Computed values

| Formula | Space group | Method | Result |
|---|---|---|---|
| CaHfTaIr2 | I-4m2, no. 119 | r2SCAN | colour parameter L* 70; CIE 1976 a* coordinate 3; b* value 4; CIELAB chroma C* 5 |
| La9Sb5O5 | P4/n | r²SCAN+rVV10 | elastic constant C16 -15.9 GPa |
| Ti10Ge3Sb3 | P-62m, no. 189 | r2SCAN | B 125 GPa |
| HgPu(SO4)2 | C2/m | r²SCAN+rVV10 | N_5d(E_F) of Hg in states/(eV·Hg atom) 0.002; N_6d(E_F) of Pu in states/(eV·Pu atom) 0.040; N_5f(E_F) of Pu in states/(eV·Pu atom) 1.06; N_3p(E_F) of S in states/(eV·S atom) 0.002; N_2p(E_F) of O in states/(eV·O atom) 0.017 |
| Ba12CaAu6 | Im-3 | r2SCAN | principal EFG component V_zz at the Ba site -3.34 ×10²¹ V/m²; asymmetry parameter η of the Ba EFG tensor 0.80; Ba quadrupolar coupling magnitude 19.1 MHz; highest NQR transition frequency for Ba 10.5 MHz; principal EFG component V_zz at the Ca site 0.00 ×10²¹ V/m² |
| RhIr7 | Fm-3m | r2SCAN | bulk elastic modulus 367 GPa |
| La3Rh2 | P-3m1, no. 164 | r2SCAN | average volume per atom 29 Å3/atom |
| MgIn2 | Cmcm, no. 63 | r2SCAN | reflectivity for light of wavelength 450 nm 91 %; reflectivity for light of wavelength 550 nm 91 %; reflectivity for light of wavelength 633 nm 91 %; reflectivity for light of wavelength 650 nm 91 % |
| Nd3Os4Ge13 | Pm-3n, no. 223 | r2SCAN | density of states at the Fermi energy including spin-orbit interaction 0.47 per eV per atom |
| Tl3YSc2Se6 | C2/m, no. 12 | r²SCAN+rVV10 | electron density-of-states effective mass 3.1 m_e; effective density of states in the conduction band at 300 K 1.4e+20 cm⁻³; energy difference between the first and second conduction bands 0.01 eV; hole effective mass 0.27 m_e; m_h* (DOS) 0.31 m_e; effective density of states in the valence band at 300 K 4.4e+18 cm⁻³ |
| RbTlSnI4 | I4mm | r²SCAN+rVV10 | energy above the hull (EAH) 94 meV atom⁻¹; atomisation energy per atom 2.63 eV per atom; density 4.64 g/cc; spin-orbit-corrected formation energy per atom -0.809 eV per atom |
| La2Cu3InGe4 | P-4m2 | r2SCAN | real part of the dielectric function at 633 nm 2.8; dielectric loss factor ε″ at 633 nm wavelength 23 |
| Sc8Se3S4 | C2/m, no. 12 | r2SCAN | colour parameter L* 79; CIE 1976 a* coordinate -2; b* value 24; CIELAB chroma C* 24 |
| Ti2CrRh9 | P4/mmm, no. 123 | r2SCAN | fractional change in magnetic moment per fractional change in volume 2.15; B 245 GPa |
| NaZnAs | P4/nmm | HSE06 | calculated energy band gap 1.2 eV |
| Sc2Mg2Ag2CdTl | P-4m2, no. 115 | r2SCAN | mean atoms-in-molecules (AIM) charge on Sc 1.47 e; mean atoms-in-molecules (AIM) charge on Mg 1.53 e; mean atoms-in-molecules (AIM) charge on Ag -1.46 e; mean atoms-in-molecules (AIM) charge on Cd -1.48 e; mean atoms-in-molecules (AIM) charge on Tl -1.61 e |
| Hf3Cu4Si2 | P-62m | r2SCAN | bare plasma frequency ω_pl 2.47 eV; root mean square (RMS) electron velocity on the Fermi surface 3.14 ×10⁵ m/s; resistivity–mean free path product (ρλ) 27.2 ×10⁻¹⁶ Ω m²; lowest free-carrier plasma energy 2.45 eV; largest intraband plasma frequency 2.51 eV; product of resistivity and electron mean free path along the most favourable axis 26.6 ×10⁻¹⁶ Ω m² |
| Sr2Rh3AgBi4 | P-4m2, no. 115 | r²SCAN+rVV10 | principal EFG component V_zz at the Sr site -1.15 ×10²¹ V/m²; asymmetry parameter η of the Sr EFG tensor 0.38; Sr quadrupolar coupling magnitude 8.49 MHz; highest NQR transition frequency for Sr 1.40 MHz; principal EFG component V_zz at the Ag site 2.08 ×10²¹ V/m²; asymmetry parameter η of the Ag EFG tensor 0.00 |
| Rh2PtInB | P4/mmm, no. 123 | r2SCAN | imaginary dielectric function ε_2 (interband only) at 3 eV 9.0; imaginary dielectric function ε_2 (interband only) at 5 eV 7.9 |
| C7H17Cl3NOTa | P-1, no. 2 | r²SCAN+rVV10 | splitting of the top two valence bands 0.06 eV |
| hcp Sc | P63/mmc | r2SCAN | colour parameter L* 78; CIE 1976 a* coordinate 2; b* value -4; CIELAB chroma C* 4 |
| PrRu2Si2 | I4/mmm, no. 139 | r2SCAN | average interband ε₂ between 800 and 2500 nm 20 |
| Ca2IrP2 | C2/m, no. 12 | r2SCAN | calculated energy band gap 0.0 eV |
| RbTl4I5 | Immm | HSE06 | calculated energy band gap 3.0 eV |